Calculated properties

According to r2SCAN+rVV10, the reaction B-O + H2O → B-OH + H-O of one molecule with one B-O bond in borosilicate glass with an atomic ratio B:Si = 4:15 (modeled as Si<sub>30</sub>B<sub>8</sub>O<sub>72</sub>) (at one 1.36 Å bond picked as typical, with the attacked B bonded to 3 O, and the leaving O to 1 B and 1 Si at an angle of 125° to the bond, before the molecule comes) (remark: the glass is a bond-switching model) has a Bader charge of the attacked B of 2.42 e and a Bader charge of the leaving O of -1.61 e. According to r2SCAN+rVV10, the reaction B-N + HF → B-F + H-N of one molecule with one B-N bond in amorphous Si<sub>28</sub>B<sub>24</sub>N<sub>54</sub>C<sub>8</sub>H<sub>10</sub> cell representing SiBCN with 8 at.% H (at one 1.46 Å bond picked as typical, with the attacked B bonded to 3 N, and the leaving N to 1 B and 2 Si at angles of 81° and 83° to the bond, at the transition state) (remark: the glass is a bond-switching model; the highest of 2 saddles; a higher saddle may lie on the way) has a Bader charge of the attacked B of 2.23 e, a Bader charge of the leaving N of -2.25 e, a Bader charge of the molecule's F of -0.80 e and a Bader charge of the transferred H of 0.65 e. According to r2SCAN+rVV10, the reaction B-O + H2 → B-H + H-O of one molecule with one B-O bond in borophosphosilicate glass (Si<sub>28</sub>B<sub>6</sub>P<sub>4</sub>O<sub>75</sub>, B:P:Si = 3:2:14) (at one 1.35 Å bond picked as typical, with the attacked B bonded to 3 O, and the leaving O to 1 B and 1 Si at an angle of 149° to the bond, before the molecule comes) (remark: the glass is a bond-switching model) has a Bader charge of the attacked B of 2.44 e and a Bader charge of the leaving O of -1.63 e.